Q: What does DFT (LDA) give for tetragonal K2Sc2As2O [I4/mmm]?
A: The density of states within about 0.2 eV of the Fermi energy is 0.169 states/eV per atom.

Task: estimate the rVV10 result for Nb3Pt3Ge2Si [P-62m].
Answer: density of states within about 0.2 eV of the Fermi energy 0.780 states/eV per atom